DFT results

platinum monogermanide (space group #12) | r2SCAN | electric field gradient Vzz at Ge 7.04 ×10²¹ V/m² | EFG asymmetry (Ge) 0.27 | magnitude of CQ(Ge) 33.4 MHz | frequency of the uppermost Ge NQR line 5.53 MHz
MnPdAuZn (space group #119) | r2SCAN | resistivity × MFP, worst axis 14.0 ×10⁻¹⁶ Ω m²
Na4Co7(PO4)6 (space group #8) | r2SCAN+U | heat of formation -2.17 eV/atom
Co(NH3)6(SeCN)Cl2 (space group #12) | r2SCAN+rVV10 | energy spacing of the two uppermost valence bands 0.01 eV
TiMnGa2 (space group #123) | r2SCAN | elastic constant C11 174 GPa | elastic constant C12 60.9 GPa | elastic constant C13 71.5 GPa | elastic constant C33 190 GPa | elastic constant C44 96.9 GPa | elastic constant C66 72.1 GPa
ScZrPdAu (space group #216) | r2SCAN | unscreened intraband plasma energy 5.14 eV | lowest plasmon energy 12.16 eV | quasi-static Q_LSPR (−ε1/ε2) at 633 nm 0.68 | solar absorptance of an opaque sample 40 % | visible light transmission (VLT) through a 10 nm film 54 % | ⟨ε2^inter⟩ (800–2500 nm) 23
Tl4CeBi3Se8 (space group #166) | r2SCAN+rVV10 | volume per atom 29.9 Å3/atom
ordered W0.5Mo0.5S2 (space group #187) | r2SCAN+rVV10 | Pugh's ductility index (B/G) 1.43 | longitudinal sound velocity vL 4.28 km s⁻¹ | transverse wave speed cT 2.57 km s⁻¹ | vm 2.85 km s⁻¹ | Debye temperature 323 K | theoretical minimum κL 0.76 W m-1 K-1
MgB9N (space group R-3m) | r2SCAN shifted to the HSE06 gap | n(E ⊥ c) at 589 nm 2.71 | n (E ∥ c, λ = 589 nm) 2.82
Na2BaPbO4 (space group I-42m) | r2SCAN | density-of-states mass of conduction electrons 0.52 m0 | effective conduction band density of states (300 K) 9.3e+18 cm^-3 | E_CB2 − E_CB1 3.67 eV | hole effective mass mh* 3.1 m0 | hole density-of-states effective mass 5.3 m0 | hole effective density of states (Nv) at room temperature 3.1e+20 cm^-3
VO(SO4) (space group P-1) | HSE06 | theoretical direct band gap 1.70 eV
Ca2CrH6 (space group #225) | r2SCAN | spontaneous magnetization 0.25 T | electron spin polarisation at εF -100 %